## Tl2CuPdF6 in No. 139
HSE results
calculated minimum direct energy gap: 3.19 eV